DFT results

- BeCdGe2P4 in I-4, Ga atom occupying a Ge lattice site (site 1 of 2), 1-in-10 replacement: DFT-PBEsol calculated maximum bandgap in the neighbourhood of the Fermi energy 0.948 eV, calculated electronic gap between occupied and empty levels 0.000 eV
- ScCu2Si in Cmcm, Sn atom occupying a Si lattice site, 1-in-8 replacement: vdW-DF2 (remark: doubtful: it includes the strain energy of another functional's geometry) substitutional energy 0.73 eV
- Ga2Al2Te3Se3 in P1: PBEsol+D3(BJ) (remark: doubtful: it includes the strain energy of another functional's geometry) ΔHf -0.42 eV/atom
- Bi2Sb4Se3Te6 in Cm: HSE12s calculated bandgap 0.42 eV
- CsCuZrSe3 in Cmcm, Br atom occupying a Se lattice site (6-fold site), 1-in-18 replacement: DFT-PBEsol (remark: doubtful) substitutional energy -0.10 eV
- CaLa2Zn3 in P4/mmm, neutral Zn vacancy (next to 8 La), supercell size: 24 atoms: DFT-r2SCAN mean outward relaxation of the nearest neighbours around the defect -0.029 Å, max. displacement of host atoms 0.037 Å
- CaMg14Hf in P-6m2, Sn atom occupying a Mg lattice site (next to 2 Ca and 10 Mg), 1-in-28 replacement: PET-OMAD-S (machine-learned potential) substitutional energy -0.86 eV
- Rh2Pt7 in P-31m: DFT-PBEsol lowest zone-center optical phonon frequency (negative if imaginary) 77.20 cm⁻¹
- CsAuZnTe2 in Cmme: DFT-PBEsol shear modulus (VRH average) 4.92 GPa, Young's modulus E in the Hill approximation 13.60 GPa, Voigt-Reuss-Hill Poisson ratio ν_VRH 0.381
- TiAgZnIn(110) surface in P4mm, 6.3 Å thick film: DFT-HSE06 work function 4.09 eV
- Nb2MoCo(110) surface in Fm-3m, 8.8 Å thick film: DFT-r2SCAN electronic DOS in a window of about ±0.2 eV centered on the Fermi energy 0.829 states/eV per atom, spin polarization P close to the Fermi level 7.20 %, largest local magnetic moment (spin contribution) 1.642 μ_B
- NbW3Mo2(110) surface in Imma, 6.1 Å thick film: DFT-r2SCAN electronic DOS in a window of about ±0.2 eV centered on the Fermi energy 0.919 states/eV per atom
- Y2IrPt3Al4 in P-4m2, neutral Al vacancy (site 2 of 3), supercell size: 40 atoms: DFT-PBEsol electronic DOS in a window of about ±0.4 eV centered on the Fermi energy 0.538 states/eV per atom
- TiVC in I41md, (110) surface, 6.4 Å film: PET-OMat-S (machine-learned potential) γ_surf 2.03 J m-2
- K3H2F in Immm, (100) surface, 7.7 Å film: DFT (LDA) valence band maximum below the vacuum level 3.30 eV
- Hf2TiCrC4(010) surface in C2/m, 6.3 Å thick film: HSE12s (remark: doubtful: it includes the strain energy of another functional's geometry) γ_surf 3.59 J m-2
- Zn8S4Se3Te in Pmm2, neutral Zn vacancy (site 4 of 5), supercell size: 32 atoms: DFT-r2SCAN (remark: doubtful: the moment doesn't fit the electron count, so bands are partly filled on this k-mesh) calculated maximum bandgap in the neighbourhood of the Fermi energy 1.697 eV, calculated electronic gap between occupied and empty levels 0.000 eV
- Zr2V3Ir in P63/mmc: PET-OMAD-S (machine-learned potential) volume per atom 15.9 Å3/atom
- TiNi5Si in P4/mmm, neutral Si-on-Ti antisite, 28-atom cell, from the pure elements: PET-OMat-S (machine-learned potential) E_f 0.33 eV
- Nb3S4 in P6_3/m, F atom occupying a S lattice site (6-fold site), 1-in-16 replacement: DFT-r2SCAN substitutional energy -0.73 eV
- Rb2TiBr4Cl2 in I4/mmm: DFT-r2SCAN (remark: doubtful) effective mass of electrons 2.08 m_0
- ZrSiO4 in I41/amd, Hf substituting for Zr, 1 in 8: DFT-r2SCAN a-axis lattice constant 6.618 Å, c-axis lattice parameter 5.987 Å, average nearest-neighbor distance at the 8-coordinate dopant site 2.194 Å, relative change in volume per atom -0.193 %
- V6WO12(10-11) surface in R-3, 11.2 Å thick film: DFT-PBEsol total magnetic moment per atom 0.63 μ_B/atom
- Na9Ag3Sb4O16 in P2: DFT-r2SCAN volume per atom 12.8 Å3/atom